DFT-LDA gives wurtzite-type GaN with yttrium substituted on 16.7% of the cation sites ((0001) film, ε_xx = ε_yy = +2%, single SQS cell (Ga40Y8N48)) (remark: not checked against measurements) an ε_11^S (static, ⊥ c) of 11.40 and a low-frequency dielectric constant for E ∥ c, clamped cell of 13.72.
r2SCAN meta-GGA gives wurtzite-structure ZnO with 2.08% cation-site occupancy by titanium and 2.08% charge-compensating metal-site vacancies (cell and ions relaxed to zero stress, single Zn46TiO48 SQS cell) (remark: not checked against measurements) an ε_11^S (static, ⊥ c) of 9.00 and a low-frequency dielectric constant for E ∥ c, clamped cell of 10.08.
r2SCAN+rVV10 predicts that hexagonal wurtzite Al0.75Sc0.25N with a cation-site Hf fraction of 8.33% and an anion-site C fraction of 8.33% (cell and ions relaxed to zero stress, single Al32Sc12Hf4C4N44 SQS cell) has an ε_11^S (static, ⊥ c) of 9.89 and a low-frequency dielectric constant for E ∥ c, clamped cell of 15.58.
r2SCAN meta-GGA predicts that magnesium- and hafnium-codoped wurtzite AlN, with 16.7% and 16.7% of cation sites occupied, respectively ((0001) film, ε_xx = ε_yy = +1%, single SQS cell (Al32Mg8Hf8N48)) (remark: not checked against measurements) has an ε_11^S (static, ⊥ c) of 9.06 and a low-frequency dielectric constant for E ∥ c, clamped cell of 12.53.
r2SCAN meta-GGA gives magnesium- and hafnium-codoped wurtzite GaN, with 8.33% and 8.33% of cation sites occupied, respectively (cell and ions relaxed to zero stress, single Ga40Mg4Hf4N48 SQS cell) (remark: not checked against measurements) an ε_11^S (static, ⊥ c) of 9.94 and a low-frequency dielectric constant for E ∥ c, clamped cell of 11.95.
r2SCAN+rVV10 gives beryllium- and tin-codoped wurtzite GaN, with 8.33% and 8.33% of cation sites occupied, respectively (cell and ions relaxed to zero stress, single Ga40Be4Sn4N48 SQS cell) (remark: not checked against measurements) an ε_11^S (static, ⊥ c) of 10.13 and a low-frequency dielectric constant for E ∥ c, clamped cell of 11.36.
DFT-LDA gives wurtzite-type AlN with boron substituted on 16.7% of the cation sites ((0001) film, ε_xx = ε_yy = +1%, single SQS cell (Al40B8N48)) (remark: not checked against measurements) an ε_11^S (static, ⊥ c) of 9.04 and a low-frequency dielectric constant for E ∥ c, clamped cell of 10.31.
r2SCAN+rVV10 gives magnesium- and zirconium-codoped wurtzite GaN, with 8.33% and 8.33% of cation sites occupied, respectively ((0001) film, ε_xx = ε_yy = 0%, single SQS cell (Ga40Mg4Zr4N48)) (remark: not checked against measurements) an ε_11^S (static, ⊥ c) of 10.15 and a low-frequency dielectric constant for E ∥ c, clamped cell of 12.31.
DFT (PBEsol) predicts that wurtzite Al0.75Sc0.25N with Y on 16.7% of the cation sites ((0001) film at +2% biaxial strain, one quasi-random Al28Sc12Y8N48 cell) (remark: not checked against measurements) has an ε_11^S (static, ⊥ c) of 11.21 and a low-frequency dielectric constant for E ∥ c, clamped cell of 17.71.
DFT-LDA predicts that wurtzite AlN co-doped with 25% Mg and 25% Zr on the cation sublattice, with the dopants forming complete columns along the c axis (variable-cell relaxation to zero stress, Al24Mg12Zr12N48 supercell) has an ε_11^S (static, ⊥ c) of 10.14 and a low-frequency dielectric constant for E ∥ c, clamped cell of 17.84.
DFT (PBEsol) predicts that magnesium- and tantalum-codoped wurtzite AlN, with 25% and 12.5% of cation sites occupied, respectively ((0001) film, ε_xx = ε_yy = +3%, single SQS cell (Al30Mg12Ta6N48)) (remark: not checked against measurements) has an ε_11^S (static, ⊥ c) of 9.97 and a low-frequency dielectric constant for E ∥ c, clamped cell of 14.97.
DFT (PBEsol) predicts that wurtzite-type Al0.67Sc0.33N with lanthanum substituted on 16.7% of the cation sites ((0001) film, ε_xx = ε_yy = +1%, single SQS cell (Al24Sc16La8N48)) (remark: not checked against measurements) has an ε_11^S (static, ⊥ c) of 14.16 and a low-frequency dielectric constant for E ∥ c, clamped cell of 18.40.
DFT-LDA gives wurtzite-type Al0.75Sc0.25N with yttrium substituted on 12.5% of the cation sites (cell and ions relaxed to zero stress, single Al30Sc12Y6N48 SQS cell) an ε_11^S (static, ⊥ c) of 10.38 and a low-frequency dielectric constant for E ∥ c, clamped cell of 15.04.
r2SCAN+rVV10 predicts that wurtzite ZnO with Li on 4.17% of the cation sites and Sc on 4.17% of the cation sites (stress-free, one quasi-random Zn44Li2Sc2O48 cell) (remark: not checked against measurements) has an ε_11^S (static, ⊥ c) of 8.59 and a low-frequency dielectric constant for E ∥ c, clamped cell of 9.65.
r2SCAN+rVV10 gives wurtzite-type GaN with scandium substituted on 16.7% of the cation sites ((0001) film, ε_xx = ε_yy = -2%, single SQS cell (Ga40Sc8N48)) (remark: not checked against measurements) an ε_11^S (static, ⊥ c) of 9.73 and a low-frequency dielectric constant for E ∥ c, clamped cell of 11.12.
r2SCAN meta-GGA gives O-doped wurtzite GaN with O on 12.5% of anion sites and charge-compensating vacancies on 4.17% of cation sites (variable-cell relaxation to zero stress, Ga46N42O6 supercell) (remark: not checked against measurements) an ε_11^S (static, ⊥ c) of 9.24 and a low-frequency dielectric constant for E ∥ c, clamped cell of 10.47.